LaAuAl3(101) in I4mm, No. 107, terminated by La over Al by r2SCAN -> E_vac − EF 2.28 eV